DFT results

With r²SCAN, we obtain for K2ZrF6 (potassium hexafluorozirconate) in #63 an effective hole mass parallel to b of 9.8 m_0 and a hole effective mass along the a axis of 12 m_0.
Calculations on LaSeF (lanthanum fluoride selenide) in #194 with r²SCAN yield a hole effective mass in the ab plane of 1.3 m_0 and a c-axis hole mass mh,c of 0.98 m_0.
With r²SCAN, we obtain for RbNaZrO3 in #15 a hole mass 14° off [10−1] of 2.0 m_0, a hole mass 16° off [101] of 2.7 m_0 and an effective hole mass parallel to b of 35 m_0.
With r²SCAN, we obtain for Pb2CuNpS5 in Cmc21 a hole effective mass along the a axis of 1.0 m_0, a c-axis hole mass mh,c of 1.3 m_0 and an effective hole mass parallel to b of 2.2 m_0.
Calculations on C5H9LiO2 in #14 with r2SCAN+rVV10 yield an effective hole mass parallel to b of 18 m_0 and a c-axis hole mass mh,c of 29 m_0.
Calculations on Rb5HCl4 in #71 with r2SCAN+rVV10 yield an effective hole mass parallel to b of 2.0 m_0 and a hole effective mass along the a axis of 3.8 m_0.
Calculations on 4H-BaSrMn2O6 with r2SCAN+U yield a hole effective mass in the ab plane of 1.7 m_0 and a c-axis hole mass mh,c of 2.8 m_0.
Calculations on Bi4(P2Se6)3 in P-1 with r2SCAN+rVV10 yield a hole mass 21° off [11−1] of 3.8 m_0, a hole mass 19° off [011] of 5.3 m_0 and a hole mass 36° off [1−11] of 6.5 m_0.
Calculations on FeOCl-type zirconium nitride iodide with r2SCAN+rVV10 yield a hole effective mass along the a axis of 0.19 m_0, a c-axis hole mass mh,c of 1.4 m_0 and an effective hole mass parallel to b of 1.7 m_0.
Calculations on NaTlW2O8 in #13 with r²SCAN yield a hole effective mass perpendicular to the ab plane of 1.8 m_0, an effective hole mass parallel to b of 10 m_0 and a hole effective mass along the a axis of 15 m_0.
Calculations on Ge2As2Se5 in #164 with r2SCAN+rVV10 yield a hole effective mass in the ab plane of 0.25 m_0 and a c-axis hole mass mh,c of 0.77 m_0.
With r2SCAN+rVV10, we obtain for BaAs2S4 in #9 a hole effective mass along [10−1] of 1.8 m_0, a hole mass 2° off [101] of 2.6 m_0 and an effective hole mass parallel to b of 5.8 m_0.